{"compound": "cubic BiHfRh", "space_group": "F-43m, cubic", "system": "Hf 4f XPS peak, reference: hafnium, in space group 194", "method": "r2SCAN meta-GGA", "binding energy relative to the valence band maximum [eV]": 15.14, "core-level binding energy shift [eV]": 0.94, "ΔBE (initial-state contribution) [eV]": 0.68, "core-level shift due to final-state effects [eV]": 0.25}